Computed values

| Formula | Symmetry | System | Method | Remark | Conduction-band effective mass [mₑ] | experiment |
|---|---|---|---|---|---|---|
| double perovskite Ba2CaO6Te | - | - | DFT-PBE | - | 0.47 | - |
| BrCsGeI2 | #47 | biaxially strained by +1% in the (001) plane | DFT-r2SCAN | - | 0.21 | - |
| Mg3S4Se4Zn5 | #6 | - | DFT-PBEsol | - | 0.16 | - |
| BaO6PbZr2 | #38 | biaxially strained by -1% in the (100) plane | GLLB-SC | - | 0.83 | - |
| titanium(IV) sulfide | #186 | cell parameters taken from SnS2 | PBE+D3(BJ) | doubtful: the gap is so narrow that the bands may be inverted | 0.42 | TiS2 (C6 (CdI2 type), P-3m1): electron mass = 1.5 m_e (9e+20 carriers per cm³, 298 K, n-type, slightly Ti-rich) |
| BaClF | #129 | - | DFT (LDA) | - | 0.51 | - |
| Al2GaIn3N6 | #156 | biaxially strained by +2.4% in the (11-20) plane | DFT-PBEsol | doubtful: the gap is so narrow that the bands may be inverted | 0.08 | - |
| Mo2SSe3 | #187 | (0001)-plane biaxial strain: -1.5%, cell clamped out of plane | DFT-PBEsol | - | 0.58 | - |
| BaHf2O6Sr | #123 | biaxially strained by +1% in the (001) plane | revTPSS | - | 0.48 | - |
| La2Ti2O7 | Cmc21 | - | DFT-PBEsol | - | 1.40 | - |
| Zr2TiSiO8 | Cmmm | -3% uniaxial strain along [100] | DFT-PBEsol | - | 1.61 | - |
| 10H-zinc(II) sulfide | - | at a pressure of 3 GPa | r2SCAN+D3(BJ)-ATM | - | 0.20 | ZnS (phase not stated) at ambient pressure: electron mass = 0.28 m_e (at Γ) |